DFT results

## Na6CoF8 [Fm-3m]
r2SCAN+U results
average QTAIM atomic volume of Na: 8.0 Å3
average QTAIM atomic volume of Co: 9.1 Å3
average QTAIM atomic volume of F: 16.5 Å3

## YMgPtCu [F-43m]
DFT-r2SCAN results
average QTAIM atomic volume of Y: 14.3 Å3
average QTAIM atomic volume of Mg: 6.2 Å3
average QTAIM atomic volume of Pt: 32.0 Å3
average QTAIM atomic volume of Cu: 21.2 Å3

## Li2SiAs2 [Ibam]
DFT-r2SCAN results
average QTAIM atomic volume of Li: 4.2 Å3
average QTAIM atomic volume of Si: 13.8 Å3
average QTAIM atomic volume of As: 39.0 Å3

## NbPdZn [Cmcm]
DFT-r2SCAN results
average QTAIM atomic volume of Nb: 15.3 Å3
average QTAIM atomic volume of Pd: 18.1 Å3
average QTAIM atomic volume of Zn: 12.6 Å3

## Mg14NbZn [Amm2]
DFT-r2SCAN results
average QTAIM atomic volume of Mg: 15.7 Å3
average QTAIM atomic volume of Nb: 68.9 Å3
average QTAIM atomic volume of Zn: 33.9 Å3

## BaMg2P2 [Fddd]
r2SCAN+rVV10 results
average QTAIM atomic volume of Ba: 29.3 Å3
average QTAIM atomic volume of Mg: 6.5 Å3
average QTAIM atomic volume of P: 41.8 Å3

## Zr2CuAs [P21/m]
DFT-r2SCAN results
average QTAIM atomic volume of Zr: 15.6 Å3
average QTAIM atomic volume of Cu: 18.4 Å3
average QTAIM atomic volume of As: 22.5 Å3

## C10H14N2O4Se [P21]
r2SCAN+rVV10 results
average QTAIM atomic volume of C: 7.5 Å3
average QTAIM atomic volume of H: 5.3 Å3
average QTAIM atomic volume of O: 16.3 Å3
average QTAIM atomic volume of N: 11.9 Å3
average QTAIM atomic volume of Se: 30.6 Å3

## PbAcAg2F8 [P-1]
DFT-r2SCAN results
average QTAIM atomic volume of Ag: 18.0 Å3
average QTAIM atomic volume of Pb: 20.7 Å3
average QTAIM atomic volume of Ac: 21.3 Å3
average QTAIM atomic volume of F: 14.7 Å3

## CuAuSe3 [Pnma]
DFT-r2SCAN results
average QTAIM atomic volume of Cu: 14.5 Å3
average QTAIM atomic volume of Au: 23.1 Å3
average QTAIM atomic volume of Se: 25.9 Å3

## Ba2N [R-3m]
r2SCAN+rVV10 results
average QTAIM atomic volume of Ba: 42.2 Å3
average QTAIM atomic volume of N: 19.7 Å3

## C10H10Cl2N2O2 [P21]
r2SCAN+rVV10 results
average QTAIM atomic volume of C: 9.4 Å3
average QTAIM atomic volume of H: 6.3 Å3
average QTAIM atomic volume of O: 15.0 Å3
average QTAIM atomic volume of N: 12.2 Å3
average QTAIM atomic volume of Cl: 30.4 Å3

## ZnBeF4 [I-4]
DFT-r2SCAN results
average QTAIM atomic volume of Zn: 11.5 Å3
average QTAIM atomic volume of Be: 1.3 Å3
average QTAIM atomic volume of F: 17.1 Å3

## WCoRh2 [Amm2]
DFT-r2SCAN results
average QTAIM atomic volume of W: 13.4 Å3
average QTAIM atomic volume of Co: 11.0 Å3
average QTAIM atomic volume of Rh: 14.6 Å3

## PbZnInBr5 [C2/c]
r2SCAN+rVV10 results
average QTAIM atomic volume of Pb: 25.5 Å3
average QTAIM atomic volume of Zn: 13.9 Å3
average QTAIM atomic volume of In: 33.6 Å3
average QTAIM atomic volume of Br: 40.0 Å3

## Ag6CuSe4 [I-42m]
DFT-r2SCAN results
average QTAIM atomic volume of Ag: 18.5 Å3
average QTAIM atomic volume of Cu: 12.2 Å3
average QTAIM atomic volume of Se: 23.9 Å3

## CoSn(SO4)2 [P-1]
r2SCAN+U results
average QTAIM atomic volume of Co: 9.2 Å3
average QTAIM atomic volume of Sn: 20.2 Å3
average QTAIM atomic volume of S: 3.5 Å3
average QTAIM atomic volume of O: 14.8 Å3

## Sc2NbNi9 [P4/mmm]
DFT-r2SCAN results
average QTAIM atomic volume of Sc: 9.3 Å3
average QTAIM atomic volume of Nb: 12.1 Å3
average QTAIM atomic volume of Ni: 12.9 Å3

## Rb2SnF6 [P-3m1]
DFT-r2SCAN results
average QTAIM atomic volume of Rb: 24.5 Å3
average QTAIM atomic volume of Sn: 9.2 Å3
average QTAIM atomic volume of F: 15.5 Å3

## SrCa7 [Fm-3m]
DFT-r2SCAN results
average QTAIM atomic volume of Sr: 32.3 Å3
average QTAIM atomic volume of Ca: 44.9 Å3

## RhIr2Sn4 [C2/m]
DFT-r2SCAN results
average QTAIM atomic volume of Rh: 19.7 Å3
average QTAIM atomic volume of Ir: 22.4 Å3
average QTAIM atomic volume of Sn: 21.0 Å3

## YAgSe2 [R-3m]
r2SCAN+rVV10 results
average QTAIM atomic volume of Ag: 33.1 Å3
average QTAIM atomic volume of Y: 15.1 Å3
average QTAIM atomic volume of Se: 35.8 Å3

## MnRuAs6 [C2/m]
DFT-r2SCAN results
average QTAIM atomic volume of Mn: 12.0 Å3
average QTAIM atomic volume of Ru: 16.9 Å3
average QTAIM atomic volume of As: 21.2 Å3

## EuAl2Te4 [P4/nbm]
r2SCAN+rVV10 results
average QTAIM atomic volume of Eu: 23.2 Å3
average QTAIM atomic volume of Al: 8.0 Å3
average QTAIM atomic volume of Te: 45.8 Å3

## ScIr2Ga [P4/mmm]
DFT-r2SCAN results
average QTAIM atomic volume of Sc: 9.1 Å3
average QTAIM atomic volume of Ir: 20.4 Å3
average QTAIM atomic volume of Ga: 10.6 Å3

## Hf3CoNi2Al3 [P-62m]
DFT-r2SCAN results
average QTAIM atomic volume of Hf: 14.2 Å3
average QTAIM atomic volume of Co: 24.6 Å3
average QTAIM atomic volume of Ni: 21.5 Å3
average QTAIM atomic volume of Al: 9.4 Å3

## Hf4Ti2Ga3C3 [C2/c]
DFT-r2SCAN results
average QTAIM atomic volume of Hf: 13.6 Å3
average QTAIM atomic volume of Ti: 9.7 Å3
average QTAIM atomic volume of Ga: 22.9 Å3
average QTAIM atomic volume of C: 13.7 Å3

## BaCu2F7 [C2/c]
DFT-r2SCAN results
average QTAIM atomic volume of Ba: 23.0 Å3
average QTAIM atomic volume of Cu: 7.7 Å3
average QTAIM atomic volume of F: 12.7 Å3

## K2Zn4Mn2Si4O15 [Imm2]
r2SCAN+U results
average QTAIM atomic volume of K: 19.7 Å3
average QTAIM atomic volume of Zn: 11.2 Å3
average QTAIM atomic volume of Mn: 11.5 Å3
average QTAIM atomic volume of Si: 2.9 Å3
average QTAIM atomic volume of O: 16.6 Å3

## Cs3RbAu2Sb2 [Pm]
r2SCAN+rVV10 results
average QTAIM atomic volume of Cs: 40.2 Å3
average QTAIM atomic volume of Rb: 31.5 Å3
average QTAIM atomic volume of Au: 35.3 Å3
average QTAIM atomic volume of Sb: 47.9 Å3

## Cs2NbSCl5 [I4mm]
r2SCAN+rVV10 results
average QTAIM atomic volume of Cs: 35.1 Å3
average QTAIM atomic volume of Nb: 11.3 Å3
average QTAIM atomic volume of S: 31.8 Å3
average QTAIM atomic volume of Cl: 30.6 Å3

## Ba5Re3O15Br [P63cm]
DFT-r2SCAN results
average QTAIM atomic volume of Ba: 23.7 Å3
average QTAIM atomic volume of Re: 10.4 Å3
average QTAIM atomic volume of O: 14.9 Å3
average QTAIM atomic volume of Br: 37.7 Å3